1. third intermediate in the aqueous cleavage of the Si-N bond of Si(OH)F2-NHSiH3 (a cluster model of silicon nitride) by HO2⁻ (keeping its O-O bond), 3 further explicit waters, etchant at 1 mol/L, associative path; at this point: adduct: B3LYP-D4/C-PCM Si-N distance (bond to the leaving group) 2.061 Å
2. third transition state (TS3) in the aqueous cleavage of the Si-N bond of SiF3-NHSi(CH3)3, a cluster model of SiCN, by F⁻, 3 further explicit waters, etchant at 1 mol/L, associative path; at this point: 2 H transfers: B3LYP-D4/C-PCM Si-N distance (bond to the leaving group) 1.852 Å, magnitude of the imaginary frequency 1072 cm-1
3. the fourth transition state in the aqueous cleavage of the Si-N bond of Si(NH2)(OH)2-N(SiH3)2 (a cluster model of silicon nitride) by two HF, 3 further explicit waters, etchant at 1 mol/L, its parts already together, associative path; at this point: 3 H transfers: B3LYP-D4/C-PCM Si-N distance (bond to the leaving group) 1.905 Å, magnitude of the imaginary frequency 391 cm-1
4. second transition state in the aqueous cleavage of the Si-N bond of Si(NHSiH3)2(NH2)-NHSiH3 (a silicon nitride cluster model) by HF2⁻ with NH4⁺, 3 further explicit waters, etchant at 1 mol/L, its parts already together, associative path; at this point: H transfer: B3LYP-D4/C-PCM Si-N distance (bond to the leaving group) 1.818 Å, magnitude of the imaginary frequency 890 cm-1
5. the second intermediate in the aqueous cleavage of the Si-N bond of SiF3-NHSiH3 (a cluster model of silicon nitride) by F⁻, 2 further explicit waters, etchant at 1 mol/L, associative path; at this point: adduct: B3LYP-D4/C-PCM Si-N distance (bond to the leaving group) 1.812 Å, Si-O distance (new bond) 2.024 Å, angle between the new bond and the bond to the leaving group 89 degrees
6. third transition state in the aqueous cleavage of the Si-N bond of Si(OH)3-N(SiH3)2 (a cluster model of silicon nitride) by H2O2 (keeping its O-O bond), 3 further explicit waters, etchant at 1 mol/L, associative path; at this point: Si-N breaks: B3LYP-D4/C-PCM Si-N distance (bond to the leaving group) 2.382 Å, magnitude of the imaginary frequency 191 cm-1
7. third intermediate in the aqueous cleavage of the Si-N bond of Si(NH2)2(OH)-N(SiH3)2 (a cluster model of silicon nitride) by HF with HCl, 3 further explicit waters, etchant at 1 mol/L, its parts already together, associative path; at this point: adduct: B3LYP-D4/C-PCM Si-N distance (bond to the leaving group) 1.800 Å, Si-F distance (new bond) 1.701 Å, angle between the new bond and the bond to the leaving group 93 degrees
8. second saddle point for aqueous scission of the Si-N bond in Si(NH2)3-NH2 by the F⁻ anion (silicon nitride cluster model), 2 further explicit waters, etchant at 1 mol/L, associative path; at this point: H transfer: B3LYP-D4/C-PCM Si-N distance (bond to the leaving group) 1.906 Å, magnitude of the imaginary frequency 1011 cm-1
9. first transition state in the aqueous cleavage of the Si-N bond of SiH(OH)2-NHSiH3 (a cluster model of silicon nitride) by HF2⁻ with NH4⁺, 3 further explicit waters, etchant at 1 mol/L, its parts already together, associative path; at this point: Si-F forms: B3LYP-D4/C-PCM Si-N distance (bond to the leaving group) 1.718 Å, magnitude of the imaginary frequency 77 cm-1, Si-F distance (forming bond) 2.214 Å, angle between the forming bond and the bond to the leaving group 81 degrees
10. second transition state in the aqueous cleavage of the Si-N bond of Si(NHSiH3)2(OH)-NHSiH3 (a cluster model of silicon nitride) by H2O2 (keeping its O-O bond), 3 further explicit waters, etchant at 1 mol/L, associative path; at this point: Si-N breaks: B3LYP-D4/C-PCM Si-N distance (bond to the leaving group) 2.499 Å, magnitude of the imaginary frequency 108 cm-1
11. second intermediate in the aqueous cleavage of the Si-N bond of SiF3-N(SiH3)2 (a cluster model of silicon nitride) by H2O2 (keeping its O-O bond), 3 further explicit waters, etchant at 1 mol/L, associative path; at this point: adduct: B3LYP-D4/C-PCM Si-N distance (bond to the leaving group) 1.739 Å, Si-O distance (new bond) 1.688 Å, angle between the new bond and the bond to the leaving group 123 degrees
12. first intermediate in the aqueous cleavage of the Si-N bond of Si(NH2)(OH)2-N(SiH3)2 (a cluster model of silicon nitride) by F⁻ with NH4⁺, 3 further explicit waters, etchant at 1 mol/L, its parts already together, associative path; at this point: adduct: B3LYP-D4/C-PCM Si-N distance (bond to the leaving group) 1.752 Å, Si-F distance (new bond) 1.719 Å, angle between the new bond and the bond to the leaving group 93 degrees
13. fourth transition state in the aqueous cleavage of the Si-N bond of Si(NH2)(OH)2-N(SiH3)2 (a cluster model of silicon nitride) by F⁻ with NH4⁺, 3 further explicit waters, etchant at 1 mol/L, its parts already together, associative path; at this point: Si-N breaks: B3LYP-D4/C-PCM Si-N distance (bond to the leaving group) 2.518 Å, magnitude of the imaginary frequency 97 cm-1
14. second intermediate in the aqueous cleavage of the Si-N bond of Si(NH2)2(OH)-N(SiH3)2 (a cluster model of silicon nitride) by HF with H3PO4, 3 further explicit waters, etchant at 1 mol/L, its parts already together, associative path; at this point: adduct: B3LYP-D4/C-PCM Si-N distance (bond to the leaving group) 1.745 Å
15. the gas-phase protolysis SiH2I2 + HN(CH3)2 → SiH2IN(CH3)2 + HI: ωB97X-D3(BJ) Si-N distance (new bond in the first product) 1.70 Å, Si-N Mayer bond order (new bond in the first product) 1.20, Hirshfeld charge on the Si in the first product 0.32 e, H-I distance (new bond in the second product) 1.61 Å, H-I Mayer bond order (new bond in the second product) 0.99
16. the first transition state in the aqueous cleavage of the Si-N bond of Si(OH)3-NHSi(NH2)3 (a cluster model of silicon nitride) by F⁻, 3 further explicit waters, etchant at 1 mol/L, associative path; at this point: Si-F forms: B3LYP-D4/C-PCM Si-N distance (bond to the leaving group) 1.726 Å, magnitude of the imaginary frequency 164 cm-1, Si-F distance (forming bond) 2.182 Å, angle between the forming bond and the bond to the leaving group 82 degrees
17. the first transition state in the aqueous cleavage of the Si-N bond of SiF3-N(SiH3)2 (a cluster model of silicon nitride) by H3PO4, no further explicit waters, etchant at 1 mol/L, associative path; at this point: Si-O forms: B3LYP-D4/C-PCM Si-N distance (bond to the leaving group) 1.692 Å, magnitude of the imaginary frequency 96 cm-1, Si-O distance (forming bond) 2.313 Å, angle between the forming bond and the bond to the leaving group 84 degrees
18. second activated complex in the rupture of the Si–N bond of Si(NH2)(OH)2–N(SiH3)2 (a cluster mimicking silicon nitride) by H2PO4⁻ in aqueous medium, 3 further explicit waters, etchant at 1 mol/L, associative path; at this point: H transfer: B3LYP-D4/C-PCM Si-N distance (bond to the leaving group) 1.915 Å, magnitude of the imaginary frequency 1022 cm-1
19. first intermediate formed when H2F3⁻ cleaves the Si-N bond of Si(NH2)F2-N(SiH3)2 (a silicon nitride model cluster) in water, 3 further explicit waters, etchant at 1 mol/L, associative path; at this point: adduct: B3LYP-D4/C-PCM Si-N distance (bond to the leaving group) 1.743 Å
20. the first intermediate in the aqueous cleavage of the Si-N bond of SiF3-NHSiH3 (a cluster model of silicon nitride) by OH⁻, 2 further explicit waters, etchant at 1 mol/L, associative path; at this point: adduct: B3LYP-D4/C-PCM Si-N distance (bond to the leaving group) 1.737 Å, Si-O distance (new bond) 1.684 Å, angle between the new bond and the bond to the leaving group 125 degrees
21. Int-1 in the H3O⁺-assisted cleavage by H3PO4 of the Si-N bond of Si(NH2)(OH)2-NHSiH3, a cluster model of SiN, in aqueous solution, 3 further explicit waters, etchant at 1 mol/L, its parts already together, associative path; at this point: adduct: B3LYP-D4/C-PCM Si-N distance (bond to the leaving group) 1.719 Å
22. fifth transition state in the aqueous cleavage of the Si-N bond of Si(NHSiH3)(NH2)2-NH2 (a cluster model of silicon nitride) by HF with H3PO4, 3 further explicit waters, etchant at 1 mol/L, its parts already together, associative path; at this point: Si-N breaks: B3LYP-D4/C-PCM Si-N distance (bond to the leaving group) 3.233 Å, magnitude of the imaginary frequency 86 cm-1
23. third transition state in the aqueous cleavage of the Si-N bond of Si(NH2)2-NH in the ring Si(NH2)2NH(SiH2NH)3 (a cluster model of silicon nitride) by F⁻, 3 further explicit waters, etchant at 1 mol/L, associative path; at this point: Si-N breaks: B3LYP-D4/C-PCM Si-N distance (bond to the leaving group) 2.572 Å, magnitude of the imaginary frequency 97 cm-1
24. the transition state of the gas-phase ligand exchange Nb((CH3)3CN)(N(CH3)2)3 + SiH2I2 → Nb((CH3)3CN)(N(CH3)2)2I + SiH2IN(CH3)2, singlet path, step 2 of 2: ωB97X-D3(BJ) Si-N distance (bond that the reaction forms) 1.89 Å, Si-N Mayer bond order (bond that the reaction forms) 0.74
25. intermediate formed during Si–N scission of Si(CH2SiH3)(OH)2-NHSiH3 (SiCN model cluster) by H2PO4⁻ in water, 3 further explicit waters, etchant at 1 mol/L, associative path; at this point: adduct: B3LYP-D4/C-PCM Si-N distance (bond to the leaving group) 2.114 Å
26. fifth intermediate in the aqueous cleavage of the Si-N bond of Si(OSiH3)(NH2)2-NHSiH3 (a cluster model of silicon oxynitride) by H3PO4 with H3O⁺, 3 further explicit waters, etchant at 1 mol/L, its parts already together, associative path; at this point: adduct: B3LYP-D4/C-PCM Si-N distance (bond to the leaving group) 1.837 Å
27. product complex of the gas-phase reaction Si(CH3)3(NHSi(CH3)3) + Si(NH2)(OSiH3)3 → Si(CH3)3(NH2) + Si(CH3)3(NHSi(OSiH3)3), singlet; second reactant: a molecular model of an amino group on oxide; surface modeled: silicon oxynitride: ωB97X-D3(BJ) Si-N distance (longer bond that the reaction forms) 1.75 Å, Si-N Mayer bond order (longer bond that the reaction forms) 1.07
28. first intermediate for cleavage by aqueous F⁻ of the Si–N bond joining SiF3 to N(SiH3)2 in a silicon nitride cluster model, 1 further explicit water, etchant at 1 mol/L, associative path; at this point: adduct: B3LYP-D4/C-PCM Si-N distance (bond to the leaving group) 1.736 Å
29. the first intermediate in the aqueous cleavage of the Si-N bond of SiF3-NHCH3 (a cluster model of SiCN) by water, 3 further explicit waters, in pure water, associative path; at this point: adduct: B3LYP-D4/C-PCM Si-N distance (bond to the leaving group) 1.716 Å, Si-O distance (new bond) 1.874 Å, angle between the new bond and the bond to the leaving group 91 degrees
30. third transition state for Si–N bond breaking in silicon nitride wet etching by aqueous HF2⁻ (cluster model Si(NH2)2(OH)-NHSiH3), 2 further explicit waters, etchant at 1 mol/L, associative path; at this point: H transfer: B3LYP-D4/C-PCM Si-N distance (bond to the leaving group) 1.931 Å, magnitude of the imaginary frequency 997 cm-1
31. the first transition state in the aqueous cleavage of the Si-N bond of Si(CH3)(NH2)2-NHSiH3 (a cluster model of SiCN) by water (helped by NH3), 3 further explicit waters, etchant at 1 mol/L, associative path; at this point: Si-O forms and H transfer: B3LYP-D4/C-PCM Si-N distance (bond to the leaving group) 1.752 Å, magnitude of the imaginary frequency 835 cm-1, Si-O distance (forming bond) 2.058 Å, angle between the forming bond and the bond to the leaving group 82 degrees
32. second transition state in the aqueous cleavage of the Si-N bond of Si(CH2SiH3)(OH)2-NHSiH3 (a cluster model of SiCN) by HF with H3PO4, 3 further explicit waters, etchant at 1 mol/L, its parts already together, associative path; at this point: Si-N breaks: B3LYP-D4/C-PCM Si-N distance (bond to the leaving group) 2.869 Å, magnitude of the imaginary frequency 59 cm-1